Simulation summary

Q: What does ωB97X-D3(BJ) give for the transition state of the gas-phase reaction Ru(cymene) + Si(NH2)4 → RuH(NHSi(NH2)3)(cymene) (singlet path; second reactant: a molecular model of an amino group; surface modeled: silicon nitride; cymene: p-cymene) (remark: another of the model's groups binds in the highest saddle, which may lie too low)?
A: The magnitude of the imaginary frequency is 1218 cm-1, the Ru-Si distance (additional bond between the two reactants) is 2.70 Å, the Ru-Si Mayer bond order (additional bond between the two reactants) is 0.13, the Ru-N distance (additional bond between the two reactants) is 2.19 Å, the Ru-N Mayer bond order (additional bond between the two reactants) is 0.43 and the total Hirshfeld charge on the first reactant's atoms is 0.06 e.

Q: What does DFT (r2SCAN) give for polar orthorhombic (Pca21) ZrO2 with Mg on 3.12% of the cation sites and compensating vacancies on 1.56% of the O sites (ε_biax = 0%, (111) film, one Zr31MgO63 SQS, monodomain, axes: 1 long, 3 along P (P = 0 in fluorite)) (remark: not checked against measurements)?
A: The elastic constant C11 is 331 GPa, the elastic constant C22 is 373 GPa, the elastic constant C33 is 376 GPa, the elastic constant C23 is 123 GPa, the elastic constant C13 is 97 GPa and the elastic constant C12 is 125 GPa.